First-principles data

MACE-MPA-0 (machine-learned potential) run on PbCaTiRuO6 [I-4] (remark: doubtful: the cell and its end members may not have kept one structure) finished: energy of mixing from PbCaRu2O6 and PbCaTi2O6 in the I-42m structure = -14.96 meV/atom